{"formula": "anatase TiO2", "sg": "I41/amd", "case": "N migration by the interstitial mechanism, path: the lowest for long-range travel within one plane, charge -1", "xc": "HSE06", "remark": "not checked against measurements", "minimum eigenvalue of ΔPij = Pij(saddle) − ⟨Pij(ground state)⟩, averaged over orientations, P being the elastic dipole tensor (positive for expansion) [eV]": -4.4, "intermediate principal value of the saddle-point elastic dipole tensor relative to the orientation-averaged ground state (positive = expansive) [eV]": -1.2, "max. principal value of the migration dipole tensor, transition state minus orientational average of the ground state (> 0 for expansion) [eV]": 3.5}
{"formula": "(101)-oriented alpha-cristobalite SiO2 with 4.9 Q3 Si-OH surface sites per nm²", "case": "band of the rock of CH3 bonded to Si (mixed with the antisymmetric Si-C stretch of CH3 bonded to Si; motion of the slab's own bonds; the 3rd highest in wavenumber of 3 such; 2 modes per cell) at the reacting site before the step O-SiMe3* + SiH2(NEt2)2 → O-SiH2(NEt2)* + SiMe3(NEt2) (earlier: SiMe3(NMe2) binds at O-H and loses NMe2 as HNMe2), 1.6 nm² supercell", "xc": "r²SCAN+rVV10", "remark": "such values missed their lab check in r2SCAN+rVV10; less sure, as it couples to atoms that were held", "intensity-weighted mean harmonic frequency [cm⁻¹]": 665, "harmonic vibrational frequency upon H-to-D isotopic substitution [cm⁻¹]": 501}
{"formula": "zinc-blende gallium monoarsenide", "case": "As vacancy defect next to C incorporated on the As sublattice (Vac_As–C_As), net magnetization 1 μB (q = +1), 0 μB (q = 0)", "xc": "HISS", "remark": "one charge is never the lowest (negative U); this method missed its lab check", "donor level (+/0) above Ev [eV]": 0.38, "donor level (+/0) below Ec [eV]": 1.34}
{"formula": "clean Ge(001)-2×1", "case": "gain peak (mostly the symmetric Ge-H stretch of GeH3 bonded to Ge) in the infrared difference spectrum (after less before, reacting groups only, field normal to the surface, 20 cm-1 line width) of the step GeH4(g) → GeH3* + H* (at the two atoms of one dimer (bare Ge and bare Ge)), 2.6 nm² cell", "xc": "r²SCAN+rVV10", "remark": "the product may have lower forms", "harmonic frequency ω [cm⁻¹]": 2115}
{"formula": "m-hafnium(IV) oxide", "case": "Nb incorporated on the Hf sublattice next to Al incorporated on the Hf sublattice (Nb_Hf–Al_Hf), charge +1, spin 1/2, about C1 symmetry, nucleus: O with 1 Al at 1.84 Å and 2 Hf at 2.04 to 2.14 Å, 2.65 Å from the atom with the most spin", "xc": "HSE06", "remark": "a lower, rearranged state exists", "a_iso(¹⁷O) [MHz]": -8.26, "electron–nuclear dipolar coupling constant T for ¹⁷O (A∥ = A_iso + 2T) [MHz]": -7.24, "¹⁷O quadrupole coupling constant [MHz]": -1.22, "quadrupole asymmetry parameter": 0.42, "site spin magnetisation (Voronoi-cell integration) [electrons]": 0.040, "integrated s spin density inside the atomic PAW sphere [electrons]": 0.001}
{"formula": "reaction Hf(cyclo[CCHCHCHCH])(Cp)* → Hf(cyclo[CCHCHCHCH])* + (Cp)* on Hf/N-terminated HfN(100)", "xc": "optB88-vdW//rev-vdW-DF2", "remark": "this method puts whole depositions too far uphill", "reaction energy E_rxn, non-interacting separate adsorbates [eV]": 0.74}
{"formula": "F-modified TiN(100) (N → 3 F, 1.4 per nm²), initially bare", "case": "recoil ejection of TiF2 from the surface, single trajectory, E_recoil = 9.158 eV, TiF2 with its bridging ligands kicked collectively along the outward normal, 4 Ti–N + 4 F–Ti bonds to the surface, Ti depth 1.79 Å below the top atom, cell area 0.71 nm², 0 K", "xc": "r²SCAN molecular dynamics", "potential energy gain after 137.66 fs [eV]": 6.91, "potential energy gain after 171.34 fs [eV]": 6.88, "potential energy gain after 207.83 fs [eV]": 6.75}
{"formula": "an extra La atom in amorphous Ta40W35Si25", "case": "relaxed from the largest voids, mean over sites", "xc": "RPBE on r²SCAN geometries", "remark": "the same calculation in r2SCAN missed its lab check; a learned potential made the glass; the glass settled further at some sites; single hops understate the barrier to diffusion", "lowest single-hop migration barrier [eV]": 2.95, "solution energy at the saddle point of the lowest-barrier hop, relative to bulk La [eV]": 6.03}